Calculated properties

formula, space group, system, method, remark, result
BaMgIn3, I-4m2, -1.5% uniaxial strain along [100], DFT (r2SCAN), -, density of states N(E) averaged over approximately EF ± 0.2 eV 0.299 states/eV per atom
triclinic C22H2F10O2Se3, No. 2, -, rVV10, -, V/N 13.1 Å^3/atom
monoclinic Ga2Al3AsSb4, No. 8, -, DFT (r2SCAN), -, unit-cell edge length a 22.30 Å; b 4.299 Å; c lattice constant 6.055 Å; density 4.649 g/cm3; mean nearest-neighbor separation 2.586 Å; β (conventional cell) 105.7 degrees
triclinic Al2InGaSe2S2, No. 1, -, HSE06+D3, -, density 3.648 g/cm3; mean nearest-neighbor separation 2.358 Å; unit-cell edge length a 7.620 Å; b 7.622 Å; c lattice constant 11.34 Å
orthorhombic Ir4AgCu, No. 38, -1.2% axial strain in the [010] direction, HISS+SOC, -, calculated band gap 0.00 eV
tetragonal FePt2Ga, No. 139, -1% axial strain in the [001] direction, OFR2, -, calculated band gap 0.00 eV
orthorhombic Gd2Ni8GaGe, No. 71, -, hybrid DFT (HSE06), -, calculated band gap 0.00 eV
L12 Fe3Pt, No. 221, -, RPA@PBEsol, doubtful: it includes the strain energy of another functional's geometry, formation energy -0.16 eV atom⁻¹
orthorhombic SrCa4Bi2O2, No. 25, -, DFT (r2SCAN), -, formation energy -1.99 eV atom⁻¹
Ba2GeO2S2, P21/m, -, DFT (PBEsol), doubtful, hole effective mass (harmonic mean over directions) 0.954 m0
monoclinic TiMo2S6, No. 8, ε_biax = -2% in the (100) plane, rev-vdW-DF2, -, "density of states N(E) averaged over approximately EF ± 0.2 eV 0.452 states/eV per atom; energy difference ΔE with respect to the unstrained lattice 6.652 meV atom⁻¹; average in-plane normal stress (+ tensile, − compressive) -2.927 GPa"
tetragonal Ti5Ag3, No. 123, -, DFT (PBEsol), -, compression modulus 121 GPa
cubic Cu3Si, No. 225, -, TM, -, density of states N(E) averaged over approximately EF ± 0.2 eV 0.223 states/eV per atom; average electron speed at the Fermi level 10.84 10⁵ m/s
trigonal BaY2Se3, No. 164, ordered variant in P-3m1, SevenNet-0 (machine-learned potential), -, ΘD (elastic) 208.7 K
ZrNbGe, P4/nmm, -, DFT (r2SCAN), -, V/N 18.7 Å^3/atom
rhombohedral ZnIn2Se4, No. 160, ε_biax = +2% in the (0001) plane, r2SCAN+D3(BJ), -, "energy difference ΔE with respect to the unstrained lattice 6.804 meV atom⁻¹; average in-plane normal stress (+ tensile, − compressive) 2.084 GPa"